DFT results

an isolated pair of neutral Zn and Hf atoms, lowest electronic state found, spin-unrestricted by scalar-relativistic Hartree-Fock (remark: unlike r2SCAN's) => net number of unpaired spins (0.35 Å apart) 4, net number of unpaired spins (2.2 Å apart) 4
wurtzite GaN (P63mc, #186), (F_i + P_N) complex, in the q = +3 charge state by r²SCAN (remark: such values missed their lab check, which had only other elements) => initial-state Ga 2p binding-energy shift from the perfect crystal (one atom 2.1 Å from the defect's centre) 2.00 eV, initial-state Ga 2p binding-energy shift from the perfect crystal (one atom 2.2 Å from the defect's centre) 1.65 eV, initial-state Ga 2p binding-energy shift from the perfect crystal (one atom 2.3 Å from the defect's centre) 2.10 eV, initial-state Ga 2p binding-energy shift from the perfect crystal (one atom 2.9 Å from the defect's centre) 1.49 eV, initial-state Ga 2p binding-energy shift from the perfect crystal (one atom 3.5 Å from the defect's centre, the lower in value of 2 sorts there) 1.10 eV, initial-state Ga 2p binding-energy shift from the perfect crystal (one atom 3.5 Å from the defect's centre, the higher in value of 2 sorts there) 1.64 eV
unmodified HfO2(001) in the monoclinic phase, ordered monolayer of the sulfonic acid C12H26O3S (R-SO3H → RSO3* + H*, R = dodecyl, H* on a surface anion), packing density 3.79 molecules/nm², 1 per supercell by rev-vdW-DF2 (remark: not checked against measurements) => reaction energy per molecule (from the uncoated surface and the gas, negative if favourable) -3.79 eV, reaction energy per area (from the uncoated surface and the gas, negative if favourable) -14.4 eV/nm²
polar orthorhombic (Pca21) HfO2 with Gd on 6.25% of the cation sites and compensating vacancies on 1.56% of the O sites, (001) film at +1% biaxial strain, one quasi-random Hf30Gd2O63 cell by r2SCAN+rVV10 (remark: not checked against measurements; 4f levels left out) => theoretical band gap (counting any defect levels) 3.80 eV